Crystal & Symmetry & System & Theory & Remark & Defect formation energy [eV] \\
\hline
Pt$_3$Te$_8$ & R$\bar{3}$ & neutral missing platinum atom ($\mathrm{V_{Pt}}$), in the tellurium-rich limit, using a cell of 33 atoms & r2SCAN+D3(BJ) & doubtful: it includes the strain energy of another functional's geometry & 0.30 \\